First-principles data

According to r²SCAN, vanadium impurity atoms dissolved in NiAl (nickel monoaluminide) (space group Pm-3m) (rich limits set by the pure elements or spontaneous vacancies, ignoring other compounds) (remark: this method missed its lab check; this route is in doubt) has a Q (V_Ni mechanism, equilibrium, Ni-rich, from the most stable site) of 5.30 eV and an equilibrium Ea for Ni-vacancy-assisted diffusion from the ground-state site, Al-rich of 2.78 eV.
According to RPBE on r2SCAN geometries, dissolved Zr in Ni2Al3 (space group P-3m1) (rich limits set by the pure elements or spontaneous vacancies, ignoring other compounds) (remark: the same calculation in r2SCAN missed its lab check; this route is in doubt) has a Q (V_Ni mechanism, equilibrium, Ni-rich, from the most stable site) of 6.10 eV, an equilibrium Ea for Al-vacancy-assisted diffusion from the ground-state site, Ni-rich of 2.30 eV, an equilibrium Ea for Ni-vacancy-assisted diffusion from the ground-state site, Al-rich of 2.17 eV and a Q (V_Al mechanism, equilibrium, Al-rich, from the most stable site) of 3.33 eV.